Simulation summary

RuCo5 in No. 65
functional: PBEsol
volume: 10.8 Å³/atom